DFT results

Task: estimate the r2SCAN+D3(BJ) result for the (0001) surface of YbMg2Sb2 (P-3m1) (14.8 Å film) (remark: 4f levels left out).
Answer: E<sub>vac</sub> − E<sub>VBM</sub> 3.93 eV

Q: What does LDA give for manganese on a lattice site (Mn<sub>Nb</sub>) in body-centered cubic Nb (12.5% Mn)?
A: The lattice parameter a is 3.188 Å, the average distance from the dopant site to its 8 nearest neighbors is 2.761 Å and the ΔV/V (per-atom volumes) is -5.277 %.

Q: What does r2SCAN give for Cd<sub>3</sub>ZnTe<sub>2</sub>Se<sub>2</sub> (No. 38)?
A: The volume is 30.3 Å³/atom.

Q: What does PBEsol give for alpha-Ga?
A: The lattice parameter a is 4.497 Å.
In experiments on Ga (Cmce), a = 4.52 Å (A11, 293 K, on the paper's own axes).

Task: estimate the PBEsol result for a neutral sulfur vacancy (V<sub>S</sub>) (site 2 of 2) in Cd<sub>5</sub>S<sub>2</sub>SeTe<sub>2</sub> (No. 8) (30-atom cell, from the pure elements).
Answer: formation energy E<sub>f</sub> 2.56 eV

Task: estimate the PBE result for a neutral Al-on-Ta antisite in double perovskite Sr2AlTaO6 (Fm-3m) (40-atom cell) (remark: doubtful: the moment doesn't fit the electron count, so bands are partly filled on this k-mesh).
Answer: net spin magnetic moment per cell 1.332 μB and maximum atom-resolved spin moment 0.122 μB

Q: What does PBEsol give for the (0001) facet of corundum-type In<sub>2</sub>O<sub>3</sub> (4.9 Å film)?
A: The E<sub>vac</sub> − E<sub>VBM</sub> is 5.61 eV.
Measurements on In2O3 (Ia-3) find an ionisation energy of 8.15 eV.

Q: What does LDA give for a two-dimensional (2D) nanosheet of Ge<sub>2</sub>PBr (No. 31) (1 layer)?
A: The E<sub>vac</sub> − E<sub>VBM</sub> is 5.73 eV.

Q: What does HSE06@PBE give for the (10-10) facet of 4H-SiC (No. 186) (5.3 Å film, hydrogen-capped)?
A: The calculated lowest direct bandgap is 4.207 eV.
Experiment gives bulk SiC (3C, F-43m) a smallest direct gap of 6.0 eV (298 K).

Q: What does r2SCAN+D3(BJ) give for Na<sub>3</sub>BSeS<sub>2</sub> (No. 15)?
A: The volume is 20.9 Å³/atom.

Task: estimate the LDA result for a thin (100)-oriented layer of SrCdGeTe<sub>4</sub> (about 13 Å thick (on the ordered crystal's own axes), with S for the outermost Te).
Answer: calculated band-gap energy 0.72 eV

Task: estimate the WC result for the (1 1 0) facet of β-Mg<sub>2</sub>Si (6.7 Å film) (remark: doubtful: it includes the strain energy of another functional's geometry).
Answer: surface energy per unit area 0.97 J m-2

Q: What does PBEsol give for ordered Hf<sub>0.5</sub>Ti<sub>0.5</sub>N (No. 59)?
A: The lattice parameter a is 3.095 Å, the unit cell dimension b is 4.375 Å and the cell length c is 6.163 Å.

Q: What does r2SCAN give for Ca substituting for Y (site 1 of 3) in Y3ScO6 (R3) (1 in 9)?
A: The lattice parameter a is 5.692 Å, the cell length c is 14.79 Å, the average distance from the dopant site to its 6 nearest neighbors is 2.368 Å and the ΔV/V (per-atom volumes) is 0.336 %.

Task: estimate the SevenNet-0+D3(BJ) (machine-learned potential) result for a neutral boron vacancy (V<sub>B</sub>) in RbBe<sub>2</sub>BO<sub>3</sub>F<sub>2</sub> (No. 155) (36-atom cell, from the pure elements).
Answer: formation energy E<sub>f</sub> 10.95 eV

Task: estimate the rVV10 result for zirconium molybdenum telluride (ZrMo<sub>3</sub>Te<sub>8</sub>) (No. 6).
Answer: enthalpy of formation -0.27 eV atom⁻¹